| compound | space group | theory | result |
|---|---|---|---|
| SrGaSn | P-6m2 | r²SCAN | mean Bader charge on strontium atoms 1.37 e; mean Bader charge on gallium atoms -0.56 e; mean Bader charge on tin atoms -0.81 e |
| Sc3TiSn2C2 | P3m1 | r²SCAN | mean Bader charge on scandium atoms 1.62 e; mean Bader charge on titanium atoms 1.55 e; mean Bader charge on tin atoms -1.01 e; mean Bader charge on carbon atoms -2.19 e |